Compound; Space group; System; Theory; Remark; Result
trinickel silicide (Ni3Si); No. 221; Na solute, rich limits from the elemental reference phases or the onset of spontaneous vacancy formation, neglecting secondary compound phases; PBEsol on r²SCAN geometries; "the same calculation in r2SCAN missed its lab check; this route is in doubt"; "Q (V_Ni mechanism, equilibrium, Ni-rich, from the most stable site) 3.39 eV; equilibrium activation energy Q for diffusion via Ni vacancies in the Si-rich limit, measured from its lowest-energy site 1.82 eV"
clean Si(001)-(2×1) surface; -; "band of the Ge-N stretch of NH2 bonded to Ge (mixed with the wag of NH2 bonded to Ge; one mode per cell) at the reacting site after the step NH3(g) → NH2* + H* (at neighbouring atoms of two dimers in one row (bare Ge and bare Ge)), cell area 2.4 nm²"; r²SCAN+rVV10; the product may have lower forms; harmonic vibrational frequency 574 1/cm
amorphous In-Ga-Zn oxide (In:Ga:Zn = 5:1:3); -; "Zn atom (bonded to 4 O; 3.91 Å from the defect) at an O vacancy (charge +2; the missing O was bonded to 3 In and 1 Zn; nearest metals Zn at 2.1 Å, In at 2.5 Å, In at 2.6 Å, In at 2.8 Å and Zn at 3.1 Å)"; LAK on r²SCAN geometries; "such values missed their lab check; a learned potential made the glass; includes a lasting rearrangement of the glass"; ⁶⁷Zn quadrupolar coupling constant C_Q -22.2 MHz
low-density amorphous structure of InGaZnO4 at 5.53 grams per cubic centimetre; -; O atom (neighbours Zn at 1.98 Å (which has 4 O), In at 2.15 Å (6 O), In at 2.40 Å (6 O), In at 2.40 Å (5 O)), defect-free quenched configuration #6, spectral broadening 1 eV, measured ZnO peak used as the energy calibration standard; r²SCAN with a full core hole; "such values missed their lab check; a learned potential made the glass"; "X-ray absorption onset E_onset at the O K edge (0.25 Mb criterion) 531.15 eV; normalized first moment of the O K-edge XAS spectrum over 528–548 eV 538.16 eV; position of the 1st of 2 absorption peaks at the O K edge 532.6 eV; E_peak (O K-edge XAS, 2nd of 2 peaks) 538.5 eV"
clean m-ZrO2(-111); -; "O atom (bonded to C; 2.9 Å above the adsorbate-free surface's top heavy atom; one of 2 alike) of intact adsorbed W(CO)6, at a coverage of 0.75/nm²"; r²SCAN on r²SCAN+rVV10 geometries; -; "ground-state Bader charge of O -1.16 e; Bader charge of O with the core hole (hole charge included) -0.69 e; screening electrons gained by the adsorbate with the core hole (Bader count, which overstates charge transfer) 0.14; peak-to-peak variation of the initial-state oxygen 1s shift among like atoms 0.20 eV"
nickel trialuminide (NiAl3); No. 62; cementite-type, c < a < b, (110) plane sheared toward [001], other stresses relaxed; r²SCAN; -; "normal strain ε_n across the shear plane at γ = 1.4% 0.0 %; normal strain ε_n across the shear plane at γ = 3.5% 0.1 %; normal strain ε_n across the shear plane at γ = 7% 0.4 %; normal strain ε_n across the shear plane at γ = 8.8% 0.5 %; normal strain ε_n across the shear plane at γ = 10.5% 0.8 %; normal strain ε_n across the shear plane at γ = 12.2% 0.9 %"
pristine β-Si3N4(0001); -; Hf atom (bonded to 3 N and C, and to 3 N of the surface) of intact adsorbed HfCp(NMe2)3, at a coverage of 0.67/nm²; r²SCAN ΔSCF on r²SCAN+rVV10 geometries; "not checked against measurements; the surface is metastable, as it has a lower form; partly dissociated, with a bond stretched by over 18%; at best metastable, as a reacted form is lower; less sure for a transition metal in a compound"; initial-state part of the Hf 4f7/2 shift (relative to Hf bonded to 3 N and 5 C in gaseous HfCp(NMe2)3) 3.00 eV
Mg on Al's site near the interface of amorphous Al2O3 on amorphous InGa3Zn2O8; -; 0.0 Å into the amorphous InGa3Zn2O8 from interface 1, at a site bonded to 5 O; TASK; "one site in one model; shallow levels aren't counted"; stable charge state q for any E_F in the a-InGa3Zn2O8 gap -1 e